DFT results

orthorhombic MnZrN2 in Pnma, orthorhombic / HSE06 / formation energy: -1.20 eV/atom
tetragonal ScPd4P2 in P42/mnm, tetragonal / r2SCAN / formation energy: -0.78 eV/atom
monoclinic AuAlF8 in P21, monoclinic / r2SCAN+rVV10 / formation energy: -2.13 eV/atom
monoclinic GdCuHg7Zn7Se8S8 in Cm, monoclinic / r2SCANh / formation energy: -0.66 eV/atom
monoclinic Hf5Pt2Cu3In3Sn2 in Cm, monoclinic / r2SCAN+rVV10 / formation energy: -0.56 eV/atom
trigonal BiIr2O6 in P-31m, trigonal / r2SCAN / formation energy: -0.94 eV/atom
La2TeS2 in P-3m1 / r2SCAN+rVV10 / formation energy: -2.34 eV/atom
monoclinic HgCd4ZnTe2Se4 in C2, monoclinic / r2SCAN+rVV10 / formation energy: -0.57 eV/atom
tetragonal Zr2GeSiTe2 in P-4m2, tetragonal / PBEsol / formation energy: -0.87 eV/atom
tetragonal Rh4HgZnTe2 in P4mm, tetragonal / r2SCAN / formation energy: -0.24 eV/atom
rhombohedral TlGa12As13 in R3, rhombohedral / r2SCAN / formation energy: -0.41 eV/atom
tetragonal Y3Ni8Ge8 in I4/mmm, tetragonal / r2SCAN / formation energy: -0.56 eV/atom
Sc3O4F in Cc / r2SCAN / formation energy: -3.86 eV/atom
triclinic BeInAl2AsSe4 in P1, triclinic / r2SCAN / formation energy: -0.82 eV/atom
orthorhombic Ho2Te5 in Cmcm, orthorhombic / r2SCAN+rVV10 / formation energy: -1.19 eV/atom
monoclinic Na2Si2O5 in P2/c, monoclinic / r2SCAN+rVV10 / formation energy: -2.74 eV/atom [expt.: Na2Si2O5 (phase not stated): formation enthalpy = -587.28 kcal/mol (298 K, unstable crystalline form)]
Ga2S3 in R-3m / rev-vdW-DF2 / formation energy: -0.58 eV/atom [expt.: Ga2S3 (Cc): formation enthalpy = -516.3 kJ/mol (298 K)]
α-ZnP2 / r2SCAN / formation energy: -0.33 eV/atom [expt.: formation enthalpy = -101.7 kJ/mol, or -0.3513 eV/atom (tetragonal, 298 K)]
rock-salt LaO in Fm-3m, cubic / r2SCAN / formation energy: -3.07 eV/atom
tetragonal Na4Cu6Mg2As4S13 in I-42m, tetragonal / HSE06 / formation energy: -0.65 eV/atom
cubic GeTe / optB86b-vdW / formation energy: -0.09 eV/atom [expt.: GeTe (R3m): formation enthalpy = -33.5 kJ/mol]
trigonal Zn2Al in P-3m1, trigonal / r2SCAN / formation energy: 0.02 eV/atom
orthorhombic Gd3NTe3 in Pnma, orthorhombic / r2SCAN / formation energy: -1.70 eV/atom
rhombohedral Zr2CO in R-3m, rhombohedral / r2SCAN / formation energy: -1.97 eV/atom